Simulation summary

Within DFT-r2SCAN, an O atom (neighbours Ga at 1.93 Å (which has 5 O), Zn at 2.00 Å (4 O), Ga at 2.00 Å (5 O), In at 2.32 Å (6 O); 2.28 Å from the defect) at an O vacancy holding one H (charge -1; as H on metal; the missing O was bonded to 1 In, 1 Ga and 2 Zn; nearest metals Zn at 1.6 Å, Zn at 1.9 Å, Ga at 2.2 Å, In at 2.6 Å and Ga at 3.0 Å) in a-InGaZnO4 obtained at a quenching rate of 3 K ps⁻¹ (remark: not checked against measurements; a learned potential made the glass; metals trap two of the electrons, and in HSE06 such forms are almost never as stable as charge +1; without the cell's charged background, about 0.2 eV higher per unit of positive charge; with the core hole its sign may differ) is found to have an initial-state contribution to the O 1s binding energy shift from the average over O atoms in the defect-free film of 0.42 eV and an O 1s BE shift (initial state only, same atom, defective minus pristine) of 0.30 eV.